Simulation summary

compound & space group & method & remark & result \\
\hline
SrCrO$_{2}$ (strontium chromium oxide) & No. 123 & optPBE-vdW & - & total magnetic moment per atom 0.0 μB/atom \\
intermetallic Sr$_{5}$Ga$_{5}$Sn & No. 187 & WC & doubtful: it includes the strain energy of another functional's geometry & formation energy -0.5 eV atom⁻¹ \\